Simulation summary

Within LAK on r2SCAN geometries, a Ga atom (bonded to 6 O; 2.68 Å from the defect) at interstitial H (charge +1; as a hydroxyl; nearest metals Zn at 2.2 Å, In at 2.6 Å, Ga at 2.7 Å, In at 2.8 Å and Ga at 2.9 Å) in InGaZnO4 with an amorphous structure (remark: such values missed their lab check; a learned potential made the glass) is found to have a quadrupole coupling C_Q of ⁷¹Ga of 18.5 MHz.